First-principles data

compound & case & method & remark & result \\
\hline
amorphous InGaZnO4 of low density (5.24 g/cm³) & Zn atom (bonded to 3 O and 1 H; to 4 O without the defect; 1.74 Å from the defect) at an O vacancy holding one H (charge +1; as H on metal; the missing O was bonded to 1 Ga and 2 Zn; nearest metals Ga at 1.9 Å, Zn at 2.1 Å, Zn at 2.2 Å, Zn at 3.0 Å and Ga at 3.0 Å) & LAK on r2SCAN geometries & such values missed their lab check; a learned potential made the glass; includes a lasting rearrangement of the glass & ⁶⁷Zn NMR quadrupolar coupling parameter C_Q -25.9 MHz \\
amorphous phase of In-Ga-Zn-O with 5:1:6 cation stoichiometry & Zn atom (bonded to 4 O; 3.17 Å from the defect) at an O vacancy holding two H (charge +2; as one H on metal and a hydroxyl; the missing O was bonded to 2 In and 1 Ga; nearest metals Ga at 1.7 Å, In at 2.1 Å, Zn at 3.2 Å, In at 3.3 Å and Zn at 3.4 Å) & HSE06 on r2SCAN geometries & such values missed their lab check; a learned potential made the glass & ⁶⁷Zn NMR quadrupolar coupling parameter C_Q 27.4 MHz \\
non-crystalline In-Zn oxide of metal composition In:Zn = 1:3 & Zn atom (bonded to 4 O at 1.94 to 2.03 Å), quenched structure 3, no defects & HSE06 on r2SCAN geometries & such values missed their lab check; a learned potential made the glass & ⁶⁷Zn NMR quadrupolar coupling parameter C_Q 35.0 MHz \\
amorphous In-Ga-Zn oxide (In:Ga:Zn = 1:1:4) & Zn atom (bonded to 4 O; 3.55 Å from the defect) at an O vacancy holding one H (charge +1; as H on metal; the missing O was bonded to 4 Zn; nearest metals Zn at 2.0 Å, Zn at 2.0 Å, Zn at 2.0 Å, Zn at 3.0 Å and Zn at 3.4 Å) & LAK on r2SCAN geometries & such values missed their lab check; a learned potential made the glass & ⁶⁷Zn NMR quadrupolar coupling parameter C_Q 24.6 MHz \\
non-crystalline In-Zn oxide of metal composition In:Zn = 1:1 & Zn atom (neighbours O at 1.89, 1.91, 2.16 and 2.36 Å; H at 1.88 Å; nearest metal In at 3.17 Å; 1.86 Å from the defect) at an O vacancy holding one H (charge +1; as H on metal; the missing O was bonded to 1 In and 3 Zn; nearest metals Zn at 1.9 Å, In at 1.9 Å, Zn at 2.1 Å, Zn at 2.6 Å and Zn at 3.3 Å) & HSE06 on r2SCAN geometries & such values missed their lab check; a learned potential made the glass & ⁶⁷Zn NMR quadrupolar coupling parameter C_Q -32.5 MHz; η (EFG) 0.46 \\
amorphous phase of In-Ga-Zn-O with 1:3:6 cation stoichiometry & Zn atom (bonded to 4 O; 3.07 Å from the defect) at an O vacancy holding one H (charge -1; as H on metal; the missing O was bonded to 2 In, 1 Ga and 1 Zn; nearest metals In at 2.0 Å, Zn at 2.0 Å, Ga at 2.5 Å, In at 2.6 Å and Zn at 3.1 Å) & LAK on r2SCAN geometries & such values missed their lab check; a learned potential made the glass; the structure isn't a minimum in HSE06; metals trap two of the electrons, and in HSE06 such forms are almost never as stable as charge +1; includes a lasting rearrangement of the glass & ⁶⁷Zn NMR quadrupolar coupling parameter C_Q -16.7 MHz \\
amorphous phase of In-Ga-Zn-O with 2:1:1 cation stoichiometry & Zn atom (bonded to 5 O; 3.55 Å from the defect) at interstitial H (charge -1; as H on metal; nearest metals In at 1.8 Å, Zn at 1.9 Å, Zn at 1.9 Å, Zn at 2.3 Å and Ga at 3.2 Å) & LAK on r2SCAN geometries & such values missed their lab check; a learned potential made the glass; usually not the lowest form at this charge & ⁶⁷Zn NMR quadrupolar coupling parameter C_Q -24.8 MHz \\
non-crystalline Ga-Zn oxide of metal composition Ga:Zn = 1:1 & Zn atom (bonded to 4 O; 3.78 Å from the defect) at an O vacancy holding one H (charge +1; as H on metal; the missing O was bonded to 2 Ga and 2 Zn; nearest metals Zn at 1.6 Å, Zn at 1.9 Å, Ga at 3.1 Å, Zn at 3.1 Å and Ga at 3.2 Å) & HSE06 on r2SCAN geometries & such values missed their lab check; a learned potential made the glass; includes a lasting rearrangement of the glass & ⁶⁷Zn NMR quadrupolar coupling parameter C_Q 14.6 MHz \\